Calculated properties

1. SiF₄ on TaSi₂(101̄2) with Si termination and an Cl precoverage of 3.9 per nm², 1.53 nm² surface supercell: optB88-vdW//rev-vdW-DF2 (remark: the same calculation in rev-vdW-DF2 missed its lab check on clean surfaces) binding energy to the surface (negative if bound) -0.36 eV, change in adsorption energy relative to the clean surface (positive = weaker binding) -0.06 eV
2. AlN(101̄0) slab with a single H adsorbed on every top-layer N and a single NH₂ on every top-layer Al, band of the N-H stretch of NH bonded to three Al (one mode per cell) at the reacting site before the step N-H* + N-Hf(NH2)3* → (N)2Hf(NH2)2* + NH3 (earlier: HfCl4 binds at N-H and loses Cl as HCl, then NH3 replaces the grafted group's Cl with NH2, releasing HCl (three times)), 0.9 nm² supercell: rev-vdW-DF2 wave number (harmonic) 3312 cm^-1
3. Ni₂Al₃ (P3̄m1), interstitial Cl, Cl at its most stable position, relative to Cl₂ gas: PBEsol on rescaled r²SCAN geometries (remark: not checked against measurements; the lowest interstitial has a host atom off its site, which may take a high barrier to reach; in the undisturbed crystal it would dissolve less, bind to vacancies much more strongly and perhaps move faster) solution energy without ZPE correction 1.67 eV, energy of dissolution (r2SCAN ZPVE included) 1.69 eV
4. the reaction Hf(NH3)Cp2Cl2* → Hf(NH3)Cp2Cl* + Cl* on Hf/N-terminated HfN(100): RPBE//rev-vdW-DF2 (remark: no saddle, as the path falls straight to the products; the top lies below the separated reactants or products) ΔE_max of the proposed path vs. adsorbed reactant -0.07 eV
5. ordered Hf₀.₅Zr₀.₅O₂ (P1̄), substitutional K impurity at the Hf site, ordered phase of the alloy: DD-RSH-CAM charge-state transition level (−1/−3) referenced to the VBM 2.40 eV, charge-state transition level (−1/−3) under the CBM 4.12 eV
6. Ni migration along the Σ9 (221)[11̄0] symmetrical tilt grain boundary in fcc Al: r²SCAN (remark: this method missed its lab check) substitutional Ni energy relative to the most stable Ni site there 0.44 eV, relative energy of the substitutional Ni–vacancy pair on Al sites, referenced to the most stable Ni state there 0.61 eV, excess energy of interstitial or interstitialcy Ni over the most favorable Ni state there 0.00 eV
7. W(110), with half a layer of O in threefold hollows (2×1), etch step *W + *OH + HBr(g) → *W-Br + H2O(g) (HBr turning OH into H2O; once the site has reacted with 1 HBr), 1.13 nm² cell: rev-vdW-DF2//r²SCAN+rVV10 (remark: not checked against measurements; other bonds change too) reaction energy from the separated reactants to the separated products -0.57 eV, energy of the separated products relative to the separated reactants, at the most favourable site found -0.61 eV, final-state energy before desorption, relative to the separated reactants -1.15 eV, desorption energy (E_des) of the gas-phase product 0.59 eV
8. monoclinic HfO₂, substitutional Al impurity at the Hf site paired with a substitutional W impurity at the Hf site, charge 0, spin 1/2, about C1 symmetry, nucleus: Hf with 7 O at 2.03 to 2.31 Å, 3.49 Å from the atom with the most spin: r²SCAN on HSE06 geometries atomic spin population (Voronoi partitioning) 0.004 electrons
9. additional He atom in a-MoN, over-barrier hopping only, averaged over simulation cells: RPBE + harmonic transition-state theory on rescaled r²SCAN geometries and vibrations (remark: not checked against measurements; an unconverged hop may be higher; the chain of hops may not join up in DFT; a lower path may have been missed; for H in metallic glasses such barriers are mostly above the measured ones; a learned potential made the glass; may be off by several orders of magnitude) log₁₀(D/m² s⁻¹) at 25 °C -54.7, log₁₀(D/m² s⁻¹) at 100 °C -45.0, log₁₀(D/m² s⁻¹) at 400 °C -27.9
10. bare Ta(110), Cl atom (in Cl3Hf; bonded to Hf) of the adsorbed product of the step HfCl4 → HfCl3* + Cl*, coverage 0.81 per nm²: PBEsol ΔSCF on r²SCAN+rVV10 geometries (remark: its lab check passed, but had no case like this; the product may have lower forms; a charge-transfer final state, so the main line may lie higher) Cl 2p3/2 core-level binding energy relative to EF (calibrated against one experimental peak) 198.88 eV
11. 4H-SiC (P6₃mc), C antisite on the Si site paired with a substitutional Cl impurity at the C site, 4H polytype, charge +2, spin 1/2, on the hexagonal site of Si and the quasi-cubic site of C, about Cs symmetry, nucleus: Si with 4 C at 1.88 to 1.94 Å, 3.06 Å from the atom with the most spin, mean of 2 alike: PBEsol on HSE06 geometries (remark: the isotropic part lacks core polarization) ²⁹Si isotropic hf coupling (Axx + Ayy + Azz)/3 -33.5 MHz, axial component b of the ²⁹Si hyperfine tensor (A∥ = a + 2b) -1.68 MHz
12. wurtzite-type Zn₀.₆₇Mg₀.₃₃O containing Sn at 4.17% of cation sites and charge-balancing cation vacancies at 4.17% of cation sites, σ = 0, Zn₂₈Mg₁₆Sn₂O₄₈ SQS (one configuration), homogeneous P reversal, wurtzite → h-BN-like → inverted wurtzite: r²SCAN (remark: the same calculation in r2SCAN+rVV10 missed its lab check; real films switch at far lower fields) intrinsic coercive field from max. dE/dP along the path, forward switching 5.1 MV/cm, intrinsic coercive field from the maximum slope of the switching path, backward 7.2 MV/cm
13. OH⁻-induced splitting of SiF₃-OSi(OH)₃ (SiO₂ model cluster) at its Si–O bond under aqueous conditions, 1 further explicit water, etchant at 1 mol/L, a second alternative to the lowest path found, associative path: DLPNO-CCSD(T)/CBS//B3LYP-D4 plus ωB97M-V/SMD solvation (remark: this method missed its lab check; with so few waters the barrier may be far off) Gibbs energy of activation at 25 °C taken as the largest increase from the reactants or any preceding minimum 102.5 kJ/mol
14. Nb₂N (P3̄1m), Be diffusion via vacancies, substitutional on the Nb site, paired with V_Nb: optB86b-vdW on r²SCAN geometries (remark: the same calculation in r2SCAN missed its lab check) activation energy for diffusion with a frozen-in vacancy concentration 2.21 eV
15. In-Ga-Zn oxide (amorphous, 2:3:1 metal atomic ratio), Ga atom (neighbours O at 1.83, 1.90, 1.91 and 1.94 Å; H at 1.74 Å; nearest metal In at 3.08 Å; 1.74 Å from the defect) at an O vacancy holding one H (charge +1; as H on metal; the missing O was bonded to 2 In and 2 Ga; nearest metals In at 2.1 Å, Ga at 2.2 Å, Ga at 2.4 Å, In at 2.5 Å and Zn at 2.9 Å): r²SCAN (remark: not checked against measurements; a learned potential made the glass; without the cell's charged background, about 0.2 eV higher per unit of positive charge; with the core hole its sign may differ) initial-state Ga 1s core-level binding energy shift relative to the Ga average in the defect-free film -0.01 eV, initial-state Ga 1s core-level binding energy shift relative to the same atom in the defect-free structure 0.18 eV
16. a-GaZnO (Ga:Zn = 5:1), O atom (bonded to 3 Ga; 2.58 Å from the defect) at interstitial H (charge +1; as a hydroxyl; nearest metals Ga at 2.3 Å, Ga at 2.4 Å, Ga at 2.7 Å, Ga at 2.9 Å and Ga at 3.1 Å): r²SCAN (remark: not checked against measurements; a learned potential made the glass; without the cell's charged background, about 0.2 eV higher per unit of positive charge; with the core hole its sign may differ) initial-state O 1s core-level binding energy shift relative to the O average in the defect-free film -0.14 eV, initial-state O 1s core-level binding energy shift relative to the same atom in the defect-free structure 0.13 eV
17. Si-I, substitutional S atom paired with interstitial O, N↑ − N↓ equivalent to 1 μB at q = +1 and 0 μB at q = 0, higher-lying local minimum at q = 0: HISS (remark: such values missed their lab check) lattice relaxation energy in charge state +1, starting from the relaxed structure of charge state 0 0.05 eV, S (q = +1, from the q = 0 geometry) 2.2, effective phonon energy at charge +1, +1/0 configuration coordinate 23 meV, lattice relaxation energy in charge state 0, starting from the relaxed structure of charge state +1 0.03 eV, S (q = 0, from the q = +1 geometry) 1.7, effective phonon energy at charge 0, +1/0 configuration coordinate 18 meV
18. In-Ga-Zn oxide (amorphous, 3:2:1 metal atomic ratio), Ga atom (bonded to 4 O; 3.04 Å from the defect) at an O vacancy holding one H (charge +1; as H on metal; the missing O was bonded to 1 In and 2 Ga; nearest metals Ga at 1.7 Å, Ga at 2.1 Å, In at 2.5 Å, Ga at 3.0 Å and Zn at 3.6 Å): r²SCAN (remark: such values missed their lab check; a learned potential made the glass) C_Q (e²qQ/h) of ⁷¹Ga 9.6 MHz, EFG asymmetry parameter η 0.89
19. a-InZnO (In:Zn = 1:2), In atom (bonded to 6 O and 1 H; to 6 O without the defect; 1.91 Å from the defect) at interstitial H (charge -1; as H on metal; nearest metals Zn at 1.6 Å, In at 1.9 Å, Zn at 2.1 Å, Zn at 2.6 Å and Zn at 3.2 Å): r²SCAN (remark: such values missed their lab check, which had only other elements; a learned potential made the glass; usually not the lowest form at this charge) ¹¹⁵In quadrupolar coupling constant C_Q -171 MHz, EFG asymmetry parameter η 0.69
20. cubic diamond (C), substitutional S atom paired with interstitial H, charge 0, spin 1/2, about Cs symmetry, nucleus: C with 4 C at 1.53 to 1.56 Å, 3.06 Å from the atom with the most spin, mean of 2 alike: r²SCAN on HSE06 geometries (remark: in a test radical the isotropic part was over 25% off the all-electron value) ¹³C isotropic hyperfine parameter a_iso 39.1 MHz, axial component b of the carbon-13 hyperfine tensor (A∥ = a + 2b) 0.79 MHz
21. out-diffusion of oxygen at the (0001) face of ruthenium, weakest-bound of 6 O adatoms per supercell (10.5 atoms/nm²), from its preferred site 2.15 to 4.3 Å below the surface to its preferred subsurface site in the top 2.15 Å, others still adsorbed: rev-vdW-DF2 + harmonic transition-state theory (remark: not checked against measurements) decimal logarithm of the rate constant k in reciprocal seconds at 200 °C -0.3, decimal logarithm of the rate constant k in reciprocal seconds at 300 °C 2.1, decimal logarithm of the rate constant k in reciprocal seconds at 400 °C 3.8
22. beta-Si₃N₄, substitutional Hf impurity at the Si site paired with a substitutional P impurity at the Si site, charge 0, spin 1/2, about C1 symmetry, nucleus: Si with 4 N at 1.66 to 1.74 Å, 3.05 Å from the atom with the most spin: DD-PBE0 on HSE06 geometries (remark: this charge is never the stable one; the isotropic part lacks core polarization) ²⁹Si isotropic hf coupling (Axx + Ayy + Azz)/3 -41.0 MHz, axial component b of the ²⁹Si hyperfine tensor (A∥ = a + 2b) -2.26 MHz
23. monoclinic ZrO2 (P21/c), La on Zr's site, net spin 1 μB at charge 0 and 0 μB at charge -1: DD-r²SCAN (remark: the same atoms are lower as another defect) configuration coordinate displacement ΔQ for the 0/-1 transition 2.93 amu^½ Å, largest shift in atomic position between the relaxed 0 and -1 charge states 0.27 angstrom
24. amorphous ZrSiO4, one triplet O2 molecule, at one cell's bottleneck, in a ring of 5 Zr, 4 Si and 9 O atoms, centred 2.01 Å from the nearest atom of the undisturbed glass, closest contact O to O 2.44 Å: PBE0-D3(BJ) on r²SCAN+rVV10 geometries (remark: not checked against measurements; a learned potential made the glass; bonds of the glass change; the search can miss sites where the gas takes an electron or reacts) permeation barrier (highest point on the lowest-barrier path through the glass, relative to the free gas) 1.22 eV, diffusion barrier (highest point on the lowest-barrier path through the glass, relative to the lowest-energy site) 1.03 eV
25. In-Ga-Zn oxide (amorphous, 4:1:1 metal atomic ratio), O atom (bonded to 3 In at 2.11 to 2.15 Å), defect-free, melt-quenched sample 7: LAK on r²SCAN geometries (remark: such values missed their lab check; a learned potential made the glass) ¹⁷O C_Q 5.25 MHz
26. Ge (P6₃/mmc), hexagonal-diamond structure, in tension along [10-10], other stresses relaxed: r²SCAN volume change at 15% tensile strain 10.4 %, volume change at 17.5% tensile strain 11.6 %, volume change at 20% tensile strain 12.6 %, volume change at 22.5% tensile strain 13.3 %, volume change at 25% tensile strain 13.7 %
27. zircon-type HfSiO₄, substitutional Y impurity at the Hf site paired with a vacancy on the O sublattice, charge 0, spin 1/2, about Cs symmetry, nucleus: Y with 7 O at 2.17 to 2.36 Å, part of the defect, 3.66 Å from the atom with the most spin: r²SCAN on HSE06 geometries (remark: this charge is never the stable one) atomic spin population (Voronoi partitioning) 0.063 electrons
28. clean Cu(111), N atom (bonded to 2 C and Si) of intact adsorbed SiH2(NMe2)2, adsorbate coverage of 1.14 per nm²: r²SCAN ΔSCF on r²SCAN+rVV10 geometries (remark: not checked against measurements) initial-state part of the N 1s shift (relative to N bonded to 2 C and Si in gaseous SiH2(NMe2)2, after adding the adsorbate-free surface's work function) 1.68 eV
29. NiSi₂ (Fm3̄m), K diffusion via vacancies, substitutional on the Si site, paired with V_Si: optB86b-vdW on r²SCAN geometries (remark: not checked against measurements) Eb(solute–vacancy), with Eb > 0 for attraction 1.80 eV
30. near-interface O vacancy in HfO₂/GaN(0001), 0.8 Å deep in a-HfO₂ on Ga-face GaN (0001), interface 1: TASK (remark: one site in one model; one charge is only metastable; the glass itself may hold the carrier; the same calculation in HSE06 missed its lab check) energy of the -1/-2 transition level relative to the valence-band edge of GaN 4.04 eV
31. saddle point for the gas-phase B(CH₃)₃ + Br → B(CH₂)(CH₃)₂ + HBr abstraction reaction, along the doublet reaction coordinate: ωB97X-D3(BJ) imaginary frequency magnitude 253 cm^-1, Hirshfeld group charge Q of the atoms originating from the first reactant 0.14 e, excess of spin-up over spin-down electrons on the first reactant's atoms 0.78
32. the reaction SiH3CH3* → CH3* + SiH3* on Si-terminated NbSi2(10-12) precovered with 9.1 Cl per nm², 1.53 nm² cell: rev-vdW-DF2 (remark: this method missed its lab check on clean surfaces' barriers; the layer has a lower arrangement that the search missed; the surface itself rearranges; the layer rearranges into a lower form than its reference; the search may have missed a lower arrangement of the layer; may include a further rebuilding of the surface; the clean surface was searched harder than the layer; only an estimate, as no saddle converged; it binds differently on the clean surface) ΔEa,app (covered − clean), with gas-phase reference states 0.69 eV